Compound & Symmetry & Method & Remark & Result \\
\hline
Pt$_6$Co$_3$La$_{14}$ & P3m1 & r2SCAN & - & cell volume per atom 27.8 Å3/atom \\
MgAu12Al6 & R-3 & r2SCAN & - & imaginary part of the interband dielectric function at 3 eV 9.9; imaginary part of the interband dielectric function at 5 eV 4.8 \\
KLaTi2O6 & C2/c & r2SCAN & - & electric field gradient V$_{zz}$ at K 2.08 ×10²¹ V/m²; quadrupole asymmetry parameter for potassium 0.29; magnitude of the K quadrupole coupling constant 3.04 MHz; highest zero-field quadrupole resonance frequency of the K nuclei 1.54 MHz; electric field gradient V$_{zz}$ at La -3.85 ×10²¹ V/m²; quadrupole asymmetry parameter for lanthanum 0.67 \\
CuCaSrS$_3$ & Cmcm & r2SCAN & - & elastic stiffness C11 104 GPa; elastic stiffness C12 31.4 GPa; elastic stiffness C13 20.6 GPa; elastic stiffness C22 58.8 GPa; elastic stiffness C23 24.6 GPa; elastic stiffness C33 65.3 GPa \\
InTaO4 & I41md & HSE06 & - & calculated E$_{gap}$ 4.39 eV \\
Ho3InS6 & Pnnm & r2SCAN shifted to the HSE06 gap & - & refractive index along the a axis at 589 nm 2.83; refractive index along the b axis at 589 nm 2.97; refractive index n in the crystallographic c direction at λ = 589 nm 2.86 \\
C22H18Cl2N2Pd & P-1 & r2SCAN+rVV10 & - & bulk modulus B 11 GPa \\
Ra3Ta2O8 & R-3m & HSE06 & - & calculated E$_{gap}$ 5.71 eV \\
EuZrS3 & Pnma & r2SCAN & - & enthalpy of formation -2.10 eV per atom \\
In$_2$MgSe$_2$S$_2$ & R-3m & r2SCAN+rVV10 & - & avg. Bader charge (Mg) 1.71 e; avg. Bader charge (In) 1.18 e; avg. Bader charge (Se) -0.77 e; avg. Bader charge (S) -1.26 e \\
SmB6O8[B(OH)3](OH)5 & P-1 & r2SCAN+rVV10 & - & cell volume per atom 8.9 Å3/atom \\
Sc4Mg5Ag2 & P2/m & r2SCAN & - & imaginary part of the interband dielectric function at 3 eV 7.4; imaginary part of the interband dielectric function at 5 eV 6.0 \\
C$_{24}$H$_{20}$Cl$_2$O$_2$ & P-1 & r2SCAN+rVV10 & - & minimum C–H interatomic distance 1.08 Å; minimum C–O interatomic distance 1.22 Å; d$_{NN}$(C–C) 1.38 Å; minimum C–Cl interatomic distance 1.73 Å \\
MgCrON & P4/mmm & r2SCAN & - & solar absorptance of an opaque sample 75 %; fraction of daylight transmitted by a 10-nm-thick film 60 %; bandwidth of hyperbolic dispersion 0.05 eV; mean imaginary part of the interband dielectric function from 800 to 2500 nm 2.2 \\
Ru$_5$TaHf$_4$ & P4/mmm & r2SCAN & metallic, and in good metals electrons carry most of the heat & Pugh's ductility index (B/G) 2.22; longitudinal sound velocity 5.00 km s⁻¹; S-wave velocity V$_S$ 2.65 km s⁻¹; average sound velocity 2.97 km s⁻¹; T$_D$ 346 K; κ$_{ph}$,min 0.88 W/(m K) \\
YPd9Bi2 & P4/mmm & r2SCAN & - & bare plasma frequency ω$_{pl}$ 2.86 eV; RMS Fermi velocity 3.74 ×10⁵ m/s; product of resistivity and mean free path 25.1 ×10⁻¹⁶ Ω m²; ω$_p$,min 2.16 eV; Drude plasma energy (maximum over directions) 3.15 eV; resistivity × MFP along the best axis 20.4 ×10⁻¹⁶ Ω m² \\
CsLaSnBr6 & P312 & r2SCAN+rVV10 & - & E_above_hull 80 meV/atom; cohesive energy per atom 3.63 eV per atom; density 3.80 g cm⁻³; formation energy per atom including spin-orbit coupling -1.700 eV per atom \\
CeZrN2Te & P21/m & r2SCAN & - & enthalpy of formation -1.73 eV per atom \\
TmRu4B4 & I41/acd & r2SCAN & - & avg. Bader charge (Tm) 1.75 e; avg. Bader charge (Ru) -0.20 e; avg. Bader charge (B) -0.24 e \\
NpCaKBr$_6$ & P-31c & r2SCAN+rVV10 & - & calculated minimum direct band gap 1.95 eV; calculated E$_{gap}$ with SO coupling 1.87 eV \\
Hf$_2$LiN$_3$ & Cmcm & r2SCAN & - & calculated direct gap E$_g$,dir with spin-orbit coupling included 0.93 eV \\
Pd$_3$Rh$_3$Nb$_2$ & Pmmm & r2SCAN & - & perceptual lightness L* 84; CIELAB red-green coordinate a* 0.00; colour coordinate b* -1; CIE 1976 a,b chroma 1 \\
Cu$_2$CeLaGe$_2$ & P-3m1 & r2SCAN & - & D(E$_F$) 0.23 per eV per atom \\
U$_3$PtK$_2$O$_{12}$ & R-3m & r2SCAN shifted to the HSE06 gap & - & photon energy hν at the 1 per micron onset of direct absorption 3.49 eV; calculated absorption threshold measured from the band-gap energy 0.51 eV; photon energy hν at the 10 per micron onset of direct absorption 3.71 eV; linear absorption coefficient (direct transitions, 589 nm) 0.00 per μm; photovoltaic efficiency limit of a 0.5 μm film from direct optical transitions 1.7 % \\